compound & theory & remark & distance from the C atom to its nearest neighbour, V (charge -2) [Å] & Bader charge of the C atom (charge -2) [e] \\
\hline
vanadium on W's site beside C on S's site in free-standing monolayer 2H-WS2 & DFT-HSE06 & such sites, shapes and spins missed their lab check & 1.97 & -1.06 \\